formula  space group  method  remark  result  expt.
BPO4  P-43n  r²SCAN  -  calculated least direct gap 7.73 eV  -
Cs2KAs  P2_1/m  HSE  -  calculated least direct gap 1.67 eV  -
KCuS  P4/nmm  HSE  -  calculated least direct gap 1.82 eV  -
LiMnTiI6  P312  r2SCAN+U+rVV10  -  calculated least direct gap 1.24 eV  -
YBiTe3  R3m  HSE  -  calculated least direct gap 1.29 eV  -
ordered Mg0.25Hg0.75Se  P-43m  HSE  -  calculated least direct gap 0.76 eV  -
LaCrOSe2  Pnma  r²SCAN  -  calculated least direct gap 1.33 eV  -
Mn2CrO6  P4_2/mnm  r²SCAN  -  calculated least direct gap 0.60 eV  -
RbAuCl3  P4_2/mnm  HSE  -  calculated least direct gap 0.79 eV; calculated band gap with spin-orbit coupling 0.76 eV  -
NaLiMgSi  F-43m  HSE  -  calculated least direct gap 1.86 eV  -
AgAuS  Fddd  HSE  -  calculated least direct gap 1.65 eV  -
Lu2Ge2O7  C2/m  r²SCAN  -  calculated least direct gap 4.51 eV  -
PdF4  R-3  HSE  -  calculated least direct gap 1.17 eV  -
Hg3S2F2  I2_13  HSE06+D3  -  calculated least direct gap 3.39 eV; density 8.81 g/cm³; energy above competing phases -54 meV/atom  density 8.64 g/cm³ (powder, pycnometry)
Hg2FeWO6  P-1  r2SCAN+U  -  calculated least direct gap 2.07 eV  -
Cs2TlVF6  Fm-3m  HSE  -  calculated least direct gap 3.71 eV  -
Si9H  P-3m1  GGA-PBE  -  calculated least direct gap 1.06 eV  -
AgBiSBr2  Cmcm  HSE  -  calculated least direct gap 1.32 eV  -
HfBr2F2  P4/mmm  HSE  -  calculated least direct gap 3.92 eV  -
La2CdSe4  I-42d  HSE  -  calculated least direct gap 1.94 eV  -
Mn3FeTe4  I-42m  HSE  -  calculated least direct gap 2.68 eV  -
Na2Ca3Ta2O9  R32  GGA-PBE  -  calculated least direct gap 3.73 eV  -
K2PbO3  C2/m  HSE  -  calculated least direct gap 2.60 eV  -
ErCl3  C2/m  HSE  4f levels left out  calculated least direct gap 6.08 eV  -